{"compound": "Ge2La4Sb", "space_group": "No. 122", "method": "r2SCAN", "electrons per atom (filled shells, La 5d)": 2.0, "band centre from the Fermi level (filled shells, La 5d) [eV]": -2.07, "electrons per atom (filled shells, La 4f)": 0.1, "band centre from the Fermi level (filled shells, La 4f) [eV]": -1.49, "electrons per atom (filled shells, Ge 4s)": 1.4, "band centre from the Fermi level (filled shells, Ge 4s) [eV]": -7.81}
{"compound": "AgCaF6Sc", "space_group": "No. 102", "method": "r2SCAN", "electrons per atom (filled shells, Ag 4d)": 10, "band centre from the valence band top (filled shells, Ag 4d) [eV]": -0.70, "electrons per atom (filled shells, Sc 3d)": 1.0, "band centre from the valence band top (filled shells, Sc 3d) [eV]": -4.66, "electrons per atom (filled shells, F 2p)": 5.7, "band centre from the valence band top (filled shells, F 2p) [eV]": -3.98}
{"compound": "AlC2Hf4O", "space_group": "No. 187", "method": "r2SCAN", "electrons per atom (filled shells, Hf 5d)": 2.8, "band centre from the Fermi level (filled shells, Hf 5d) [eV]": -3.28, "electrons per atom (filled shells, Al 3p)": 2.2, "band centre from the Fermi level (filled shells, Al 3p) [eV]": -2.29, "electrons per atom (filled shells, C 2p)": 3.3, "band centre from the Fermi level (filled shells, C 2p) [eV]": -3.84}
{"compound": "BaPd8Sr3", "space_group": "No. 160", "method": "r2SCAN", "electrons per atom (filled shells, Ba 5p)": 5.9, "band centre from the Fermi level (filled shells, Ba 5p) [eV]": -13.83, "electrons per atom (filled shells, Pd 4d)": 9.5, "band centre from the Fermi level (filled shells, Pd 4d) [eV]": -2.71}
{"compound": "AgF6Sn", "space_group": "No. 2", "method": "r2SCAN", "electrons per atom (filled shells, Ag 4d)": 9.3, "band centre from the valence band top (filled shells, Ag 4d) [eV]": -2.11, "electrons per atom (filled shells, Sn 5s)": 0.5, "band centre from the valence band top (filled shells, Sn 5s) [eV]": -6.87, "electrons per atom (filled shells, Sn 5p)": 0.6, "band centre from the valence band top (filled shells, Sn 5p) [eV]": -4.33}
{"compound": "Ga4InRhY", "space_group": "No. 123", "method": "r2SCAN", "electrons per atom (filled shells, Y 4d)": 2.4, "band centre from the Fermi level (filled shells, Y 4d) [eV]": -2.81, "electrons per atom (filled shells, Rh 4d)": 8.4, "band centre from the Fermi level (filled shells, Rh 4d) [eV]": -3.06, "electrons per atom (filled shells, In 5s)": 1.0, "band centre from the Fermi level (filled shells, In 5s) [eV]": -5.98}
{"compound": "AgSe3Te", "space_group": "No. 12", "method": "r2SCAN+rVV10", "electrons per atom (filled shells, Ag 4d)": 9.8, "band centre from the Fermi level (filled shells, Ag 4d) [eV]": -4.12, "electrons per atom (filled shells, Te 5s)": 1.9, "band centre from the Fermi level (filled shells, Te 5s) [eV]": -12.00, "electrons per atom (filled shells, Te 5p)": 3.5, "band centre from the Fermi level (filled shells, Te 5p) [eV]": -4.44}
{"compound": "As2S6Sn3", "space_group": "No. 147", "method": "r2SCAN+rVV10", "electrons per atom (filled shells, Sn 5s)": 1.9, "band centre from the valence band top (filled shells, Sn 5s) [eV]": -6.45, "electrons per atom (filled shells, Sn 5p)": 1.6, "electrons per atom (filled shells, As 4s)": 1.7, "band centre from the valence band top (filled shells, As 4s) [eV]": -12.17, "electrons per atom (filled shells, As 4p)": 2.8}
{"compound": "Ti2Pt2GeSi", "space_group": "Pm", "method": "r2SCAN", "electrons per atom (filled shells, Ge 4p)": 3.2, "band centre from the valence band top (filled shells, Ge 4p) [eV]": -3.00, "electrons per atom (filled shells, Si 3p)": 3.1, "band centre from the valence band top (filled shells, Si 3p) [eV]": -3.07}
{"compound": "KAuSn3", "space_group": "I4mm", "method": "r2SCAN", "electrons per atom (filled shells, K 3p)": 6.0, "band centre from the Fermi level (filled shells, K 3p) [eV]": -14.95, "electrons per atom (filled shells, Au 5d)": 9.6, "band centre from the Fermi level (filled shells, Au 5d) [eV]": -4.96, "electrons per atom (filled shells, Sn 5s)": 1.6, "band centre from the Fermi level (filled shells, Sn 5s) [eV]": -7.07}
{"compound": "FSeZn", "space_group": "No. 5", "method": "r2SCAN", "electrons per atom (filled shells, Zn 3d)": 10, "band centre from the valence band top (filled shells, Zn 3d) [eV]": -5.38, "electrons per atom (filled shells, Se 4p)": 4.5, "band centre from the valence band top (filled shells, Se 4p) [eV]": -2.11, "electrons per atom (filled shells, F 2p)": 5.8, "band centre from the valence band top (filled shells, F 2p) [eV]": -3.98}
{"compound": "AlF6Pd", "space_group": "No. 2", "method": "r2SCAN", "electrons per atom (filled shells, Pd 4d)": 7.9, "band centre from the valence band top (filled shells, Pd 4d) [eV]": -2.82, "electrons per atom (filled shells, Al 3p)": 0.5, "band centre from the valence band top (filled shells, Al 3p) [eV]": -5.07, "electrons per atom (filled shells, F 2p)": 5.6, "band centre from the valence band top (filled shells, F 2p) [eV]": -3.78}
{"compound": "K4NaO12Pu3", "space_group": "No. 12", "method": "r2SCAN+U", "electrons per atom (filled shells, K 3p)": 6.0, "band centre from the valence band top (filled shells, K 3p) [eV]": -12.39, "electrons per atom (filled shells, Pu 6d)": 1.6, "band centre from the valence band top (filled shells, Pu 6d) [eV]": -3.77, "electrons per atom (filled shells, Pu 5f)": 4.7, "band centre from the valence band top (filled shells, Pu 5f) [eV]": -2.28}
{"compound": "SrMgPt2Ga", "space_group": "I-4m2", "method": "r2SCAN", "electrons per atom (filled shells, Pt 5d)": 9.3, "band centre from the Fermi level (filled shells, Pt 5d) [eV]": -3.32, "electrons per atom (filled shells, Ga 4s)": 1.5, "band centre from the Fermi level (filled shells, Ga 4s) [eV]": -6.59, "electrons per atom (filled shells, Ga 4p)": 2.5, "band centre from the Fermi level (filled shells, Ga 4p) [eV]": -3.40}
{"compound": "half-Heusler BiGdPd", "method": "r2SCAN+rVV10", "electrons per atom (filled shells, Bi 6s)": 1.6, "band centre from the valence band top (filled shells, Bi 6s) [eV]": -11.48, "electrons per atom (filled shells, Bi 6p)": 3.6, "band centre from the valence band top (filled shells, Bi 6p) [eV]": -3.01}
{"compound": "CsPuO2(CO3)", "space_group": "P63/mmc", "method": "r2SCAN+U", "electrons per atom (filled shells, C 2p)": 1.4, "band centre from the valence band top (filled shells, C 2p) [eV]": -6.69, "electrons per atom (filled shells, O 2p)": 4.5, "band centre from the valence band top (filled shells, O 2p) [eV]": -3.42}
{"compound": "AlMg2Rh4Sn", "space_group": "No. 123", "method": "r2SCAN", "electrons per atom (filled shells, Sn 5p)": 2.9, "band centre from the Fermi level (filled shells, Sn 5p) [eV]": -4.20}
{"compound": "Li2O", "space_group": "P42/mnm", "method": "r2SCAN", "electrons per atom (filled shells, O 2p)": 5.5, "band centre from the valence band top (filled shells, O 2p) [eV]": -1.14}
{"compound": "La2RhSe", "space_group": "No. 166", "method": "r2SCAN+rVV10", "electrons per atom (filled shells, La 5d)": 1.9, "band centre from the Fermi level (filled shells, La 5d) [eV]": -2.66, "electrons per atom (filled shells, La 4f)": 0.2, "band centre from the Fermi level (filled shells, La 4f) [eV]": -2.21, "electrons per atom (filled shells, Rh 4d)": 8.4, "band centre from the Fermi level (filled shells, Rh 4d) [eV]": -2.44}
{"compound": "C4FeHgN4S4", "space_group": "No. 82", "method": "r2SCAN", "electrons per atom (filled shells, N 2p)": 3.8, "band centre from the valence band top (filled shells, N 2p) [eV]": -5.40, "electrons per atom (filled shells, S 3p)": 4.3, "band centre from the valence band top (filled shells, S 3p) [eV]": -3.90}
{"compound": "Mn4Ni15Sb", "space_group": "No. 123", "method": "r2SCAN", "electrons per atom (filled shells, Mn 3d)": 5.7, "band centre from the Fermi level (filled shells, Mn 3d) [eV]": -2.56, "electrons per atom (filled shells, Ni 3d)": 8.8, "band centre from the Fermi level (filled shells, Ni 3d) [eV]": -2.12, "electrons per atom (filled shells, Sb 5s)": 1.6, "band centre from the Fermi level (filled shells, Sb 5s) [eV]": -11.00}
{"compound": "As4CuPdSr2", "space_group": "No. 38", "method": "r2SCAN", "electrons per atom (filled shells, Pd 4d)": 9.3, "band centre from the Fermi level (filled shells, Pd 4d) [eV]": -3.65, "electrons per atom (filled shells, Cu 3d)": 9.7, "band centre from the Fermi level (filled shells, Cu 3d) [eV]": -3.31, "electrons per atom (filled shells, As 4s)": 1.8, "band centre from the Fermi level (filled shells, As 4s) [eV]": -11.05}
{"compound": "Mg2NiPd2Sc5", "space_group": "No. 127", "method": "r2SCAN", "electrons per atom (filled shells, Sc 3d)": 1.9, "band centre from the Fermi level (filled shells, Sc 3d) [eV]": -1.63, "electrons per atom (filled shells, Ni 3d)": 8.9, "band centre from the Fermi level (filled shells, Ni 3d) [eV]": -2.08, "electrons per atom (filled shells, Pd 4d)": 9.3, "band centre from the Fermi level (filled shells, Pd 4d) [eV]": -3.84}
{"compound": "CoFeGaNi", "space_group": "No. 216", "method": "r2SCAN", "electrons per atom (filled shells, Ga 4s)": 1.3, "band centre from the Fermi level (filled shells, Ga 4s) [eV]": -8.06, "electrons per atom (filled shells, Ga 4p)": 2.9, "band centre from the Fermi level (filled shells, Ga 4p) [eV]": -4.33}
{"compound": "Ga2Pd3Sc2", "space_group": "No. 12", "method": "r2SCAN", "electrons per atom (filled shells, Ga 4p)": 2.4, "band centre from the Fermi level (filled shells, Ga 4p) [eV]": -3.16}
{"compound": "LaIrPdGe2", "space_group": "P4/nmm", "method": "r2SCAN", "electrons per atom (filled shells, Pd 4d)": 9.2, "band centre from the Fermi level (filled shells, Pd 4d) [eV]": -3.84, "electrons per atom (filled shells, Ge 4s)": 1.4, "band centre from the Fermi level (filled shells, Ge 4s) [eV]": -9.09, "electrons per atom (filled shells, Ge 4p)": 2.7, "band centre from the Fermi level (filled shells, Ge 4p) [eV]": -3.63}
{"compound": "Ir4LiSb4Ta3", "space_group": "No. 121", "method": "r2SCAN", "electrons per atom (filled shells, Ta 5d)": 3.9, "band centre from the valence band top (filled shells, Ta 5d) [eV]": -2.60, "electrons per atom (filled shells, Ir 5d)": 8.1, "band centre from the valence band top (filled shells, Ir 5d) [eV]": -3.18, "electrons per atom (filled shells, Sb 5s)": 1.5, "band centre from the valence band top (filled shells, Sb 5s) [eV]": -10.14}
{"compound": "BiBr6LiPb", "space_group": "No. 163", "method": "r2SCAN+rVV10", "electrons per atom (filled shells, Pb 6s)": 2.0, "band centre from the valence band top (filled shells, Pb 6s) [eV]": -6.71, "electrons per atom (filled shells, Pb 6p)": 1.3, "electrons per atom (filled shells, Bi 6s)": 2.0, "band centre from the valence band top (filled shells, Bi 6s) [eV]": -9.70, "electrons per atom (filled shells, Bi 6p)": 2.0}
{"compound": "Zr2IrZn", "space_group": "Amm2", "method": "r2SCAN", "electrons per atom (filled shells, Zr 4d)": 3.2, "band centre from the Fermi level (filled shells, Zr 4d) [eV]": -2.14, "electrons per atom (filled shells, Ir 5d)": 8.0, "band centre from the Fermi level (filled shells, Ir 5d) [eV]": -3.10, "electrons per atom (filled shells, Zn 3d)": 9.9, "band centre from the Fermi level (filled shells, Zn 3d) [eV]": -7.36}
{"compound": "RhSZr3", "space_group": "No. 63", "method": "r2SCAN", "electrons per atom (filled shells, Zr 4d)": 3.0, "band centre from the Fermi level (filled shells, Zr 4d) [eV]": -2.37, "electrons per atom (filled shells, Rh 4d)": 8.2, "band centre from the Fermi level (filled shells, Rh 4d) [eV]": -3.19, "electrons per atom (filled shells, S 3p)": 4.5, "band centre from the Fermi level (filled shells, S 3p) [eV]": -5.92}
{"compound": "AgLuS3Sr", "space_group": "No. 12", "method": "r2SCAN", "electrons per atom (filled shells, Ag 4d)": 9.8, "band centre from the valence band top (filled shells, Ag 4d) [eV]": -3.61, "electrons per atom (filled shells, Lu 5d)": 1.9, "electrons per atom (filled shells, Lu 4f)": 14, "band centre from the valence band top (filled shells, Lu 4f) [eV]": -4.87, "electrons per atom (filled shells, S 3p)": 5.0}
{"compound": "InLaPo2", "space_group": "No. 38", "method": "r2SCAN+rVV10", "electrons per atom (filled shells, In 5p)": 1.6, "band centre from the valence band top (filled shells, In 5p) [eV]": -3.81, "electrons per atom (filled shells, Po 6p)": 4.3, "band centre from the valence band top (filled shells, Po 6p) [eV]": -2.83}